formula	space group	method	result	experimental value
Cu$_{2}$CdSiSeS$_{3}$	Cm	r²SCAN	n (E ∥ b) 2.656; index of refraction (polarization at polar angle 35° from z, azimuth 180° from x) 2.667; index of refraction (polarization at polar angle 55° from z, azimuth 0° from x) 2.705	-
CdSiN2	I-42d	r²SCAN	ordinary index of refraction n$_{o}$ (E ⊥ c) 2.334; refractive index n$_{c}$ (E ∥ c) 2.270	-
chalcopyrite AgGaSe2	I-42d	r²SCAN	ordinary index of refraction n$_{o}$ (E ⊥ c) 2.793; refractive index n$_{c}$ (E ∥ c) 2.763	refractive index 2.5939 (single crystal, at 10000 nm, in the basal plane), refractive index 2.586 (single crystal, along c, long-wavelength electronic limit n_inf, extrapolated)
SnP$_{2}$Se$_{3}$S$_{3}$	R3	r²SCAN	ordinary index of refraction n$_{o}$ (E ⊥ c) 2.915; refractive index n$_{c}$ (E ∥ c) 2.286	-
KVO2(SO4)	P212121	r²SCAN	index of refraction for a-polarized light 1.865; n (E ∥ b) 1.711; refractive index n$_{c}$ (E ∥ c) 1.749	-
ordered Mg$_{0.5}$Zn$_{0.5}$S	P3m1	r²SCAN	ordinary index of refraction n$_{o}$ (E ⊥ c) 2.137; refractive index n$_{c}$ (E ∥ c) 2.121	-
ordered Hf$_{0.5}$Zr$_{0.5}$O$_{2}$	I4$_{1}$md	r²SCAN	ordinary index of refraction n$_{o}$ (E ⊥ c) 2.083; refractive index n$_{c}$ (E ∥ c) 2.210	-
AgAlTeS	Cc	r²SCAN and r²SCAN+rVV10	index of refraction (polarization at polar angle 28° from z, azimuth 180° from x) 2.502; n (E ∥ b) 2.580; index of refraction (polarization at polar angle 62° from z, azimuth 0° from x) 2.595	-
BaSr$_{3}$Ti$_{4}$O$_{12}$	I4mm	r²SCAN	ordinary index of refraction n$_{o}$ (E ⊥ c) 2.373; refractive index n$_{c}$ (E ∥ c) 2.301	-
Ca$_{4}$SmO(BO$_{3}$)$_{3}$ (samarium calcium oxoborate)	Cm	r²SCAN	index of refraction (polarization at polar angle 27° from z, azimuth 180° from x) 1.724; n (E ∥ b) 1.750; index of refraction (polarization at polar angle 63° from z, azimuth 0° from x) 1.758	-
Ag2BeSiSe4	I-4	r²SCAN	ordinary index of refraction n$_{o}$ (E ⊥ c) 2.651; refractive index n$_{c}$ (E ∥ c) 2.561	-
Sr$_{3}$SnSe$_{4}$	Pmm2	r²SCAN and r²SCAN+rVV10	index of refraction for a-polarized light 2.937; n (E ∥ b) 2.474; refractive index n$_{c}$ (E ∥ c) 2.790	-
ErAgTe$_{2}$	P$\bar{4}$2$_{1}$m	r²SCAN	ordinary index of refraction n$_{o}$ (E ⊥ c) 3.189; refractive index n$_{c}$ (E ∥ c) 3.055	-
AgMgPO$_{4}$	I$\bar{4}$	r²SCAN	ordinary index of refraction n$_{o}$ (E ⊥ c) 1.622; refractive index n$_{c}$ (E ∥ c) 1.628	-
Te$_{2}$Se	R3m	r²SCAN	ordinary index of refraction n$_{o}$ (E ⊥ c) 5.204; refractive index n$_{c}$ (E ∥ c) 3.616	-
BaBS$_{3}$	P1	r²SCAN and r²SCAN+rVV10	index of refraction (polarization at polar angle 76° from z, azimuth 20° from x) 1.915; index of refraction (polarization at polar angle 23° from z, azimuth −105° from x) 2.124; index of refraction (polarization at polar angle 72° from z, azimuth 114° from x) 2.264	-